## monoclinic SbAl3N2P2 (Pm), at 20 GPa
PBE results
DOS near E_F (about ±0.2 eV): 0.141 states/eV per atom

## cubic Sr2CoWS6 (Fm-3m), at 8 GPa
LDA results
remark: doubtful
DOS near E_F (about ±0.2 eV): 0.535 states/eV per atom
spin polarisation of the electronic states near the Fermi level: -6.22 %

## trigonal SrCaCu2Sb2 (P-3m1), +2% uniaxial strain along [0001]
PBE results
remark: doubtful
DOS near E_F (about ±0.2 eV): 0.090 states/eV per atom

## hexagonal K2AuNbO4 (P-6m2)
PBE results
remark: doubtful: the k-mesh, or the interpolation on it, may be too coarse
DOS near E_F (about ±0.2 eV): 0.162 states/eV per atom

## Ni3Cu3Sn2 (Pm), -0.75% uniaxial strain along [001]
PBEsol results
DOS near E_F (about ±0.2 eV): 0.505 states/eV per atom
strain energy per atom: 0.364 meV per atom
uniaxial stress (+ tensile, − compressive): -1.184 GPa

## RuNiAg2 (P4/mmm)
PBEsol results
DOS near E_F (about ±0.2 eV): 1.503 states/eV per atom
mean Fermi speed: 2.517 10⁵ m/s
maximum local spin moment: 0.000 Bohr magnetons

## cubic LaIn3 (Pm-3m)
PBEsol results
DOS near E_F (about ±0.2 eV): 0.525 states/eV per atom
ħω_p (directional average): 5.819 eV
product of resistivity and electron mean free path, averaged over directions: 11.97 10⁻¹⁶ Ω m²

## tetragonal V2S5 (I4/mmm), at 1.5 GPa
PBE results
DOS near E_F (about ±0.2 eV): 0.652 states/eV per atom

## Mg2CdPI2Cl (P4/mmm), -1% uniaxial strain along [001]
PBE results
DOS near E_F (about ±0.2 eV): 0.098 states/eV per atom
strain energy per atom: 0.664 meV per atom
uniaxial stress (+ tensile, − compressive): -0.705 GPa

## monoclinic K2PbSiTe4 (C2/m)
PBE results
DOS near E_F (about ±0.2 eV): 0.518 states/eV per atom

## orthorhombic MnFePtCo5 (Pmmm)
LDA results
DOS near E_F (about ±0.2 eV): 1.817 states/eV per atom
spin polarisation of the electronic states near the Fermi level: 20.99 %
maximum local spin moment: 2.468 Bohr magnetons

## monoclinic ZrPtSb2Br2 (Pm)
r2SCAN+rVV10 results
DOS near E_F (about ±0.2 eV): 0.351 states/eV per atom